compound; system; method; remark; base-10 logarithm of the product desorption rate constant in s⁻¹ at 250 °C; log10 of the fraction of impinging molecules that react at 250 °C
OH-terminated amorphous SiO₂ (4.1 OH nm⁻²); "reaction O-H* + Ru(EtCp)2 → O-Ru(EtCp)* + EtCpH (Ru(EtCp)2 = bis(ethylcyclopentadienyl)ruthenium) at a full inhibitor layer of (3-aminopropyl)triethoxysilane (bound by APTES + H* → SiC7H18NO2* + C2H6O; 1.4 per nm²), less one molecule per cell,, 1.45 nm² surface unit cell, gas-phase pressure of 10 Pa"; transition-state theory on optB88-vdW//r2SCAN+rVV10; "not checked against measurements; one patch of a glass that a learned potential made; the slab has a lower form; with estimated vibrations"; 6.0; -16.0